r²SCAN run on Rb2ZnGe in Cmcm finished: a = 10.96 Å, b-axis lattice constant = 7.900 Å, cell parameter along the c axis = 6.398 Å
PBEsol+SOC run on ScBiSe3 in R3m finished: calculated width of the largest electronic gap close to EF = 0.481 eV, calculated ε(lowest unoccupied) − ε(highest occupied) = 0.481 eV
PBEsol run on Ca2C2At in C2/c finished: volume = 22.4 Å³/atom
r²SCAN run on NbW5Mo4 in P4/mmm, (110) surface, 8.9 Å thick film (remark: doubtful) finished: electronic DOS in a window of about ±0.2 eV centered on the Fermi energy = 0.706 states/eV per atom
HISS+SOC run on InBiO2, (10-10)-oriented slab, thickness ≈ 9 Å, indices referred to the ordered cell finished: WF = 4.34 eV
PBEsol run on Al4Ga2PN5 in C2 (remark: doubtful: the gap is so narrow that the bands may be inverted) finished: harmonic average of the effective mass of holes over crystal directions = 0.383 m0
r²SCAN run on Rb3LaCl6 in R-3, neutral La-on-Rb antisite (site 2 of 2), 30-atom cell finished: calculated width of the largest electronic gap close to EF = 5.252 eV, calculated ε(lowest unoccupied) − ε(highest occupied) = 0.296 eV
PBEsol+DMFT run on TaCo2Ni in I-4m2, (100) surface, 5.4 Å thick film finished: max. long-lived d moment (PM state) = 1.101 Bohr magnetons, largest instantaneous d-shell magnetic moment = 1.694 Bohr magnetons, quasiparticle mass renormalization = 2.216
BEEF-vdW run on Ca2CdSb2 in Cmc2_1 (remark: doubtful: it includes the strain energy of another functional's geometry) finished: enthalpy of formation = -0.77 eV/atom
MACE-MPA-0+D3(BJ) (machine-learned potential) run on BaVF6 in R-3m, (11-20) surface, 11.1 Å film finished: E_surf = 0.38 J/m2
LDA run on Sn4Zn4Te5Se3 in Cmm2 (remark: doubtful: it includes the strain energy of another functional's geometry) finished: enthalpy of formation = -0.23 eV/atom
BEEF-vdW run on RhPd4 in R-3m, neutral N interstitial (N_{i}), cell size N_atoms = 35 finished: electronic DOS in a window of about ±0.4 eV centered on the Fermi energy = 1.639 states/eV per atom